r²SCAN+U run on Mn2O3Br (Pnma) finished: m_h* along a = 1.4 m_e, m*_h,b = 2.4 m_e